Calculated properties

| compound | case | theory | remark | result |
|---|---|---|---|---|
| HCOOH* → CHOH* + O* on Ru(0001) precovered with 1.3 hfac nm⁻² | 1.59 nm² cell, hfac: hexafluoroacetylacetonate | harmonic transition-state theory on RPBE//rev-vdW-DF2 | - | log10 of the reverse rate constant in s⁻¹ at 300 °C, per site at unit coverages 1.7 |
| reaction RhCp(CO)2* + H* → Rh(CO)2* + CpH* on Rh(100) | - | harmonic transition-state theory on rev-vdW-DF2 | this method missed its lab check on barriers; the saddle is only one stage's, and another may be higher; DFT didn't follow the whole path | log10 of the reverse rate constant in s⁻¹ at 300 °C, per site at unit coverages 4.0 |
| surface reaction N2O* → NO* + N* on the (110) face of molybdenum with 1.1 preadsorbed C6H5CH3 per nm² | 1.75 nm² cell | harmonic transition-state theory on r2SCAN+rVV10//rev-vdW-DF2 | the same calculation in rev-vdW-DF2 missed its lab check on clean surfaces' barriers | log10 of the reverse rate constant in s⁻¹ at 300 °C, per site at unit coverages -11.7; decadic logarithm of the reactive sticking coefficient at 300 °C in the absence of blocking by the layer 0.0 |